DFT results

| crystal | space group | functional | result |
|---|---|---|---|
| ThTiB4 | Cmmm | LAK | density of states within about 0.4 eV of the Fermi level 0.286 states/eV per atom |
| HfZr4VN6 | Pm | AM05 | density of states within about 0.4 eV of the Fermi level 0.397 states/eV per atom; spin polarisation near the Fermi level 7.99 %; largest spin moment on one atom 0.709 μB |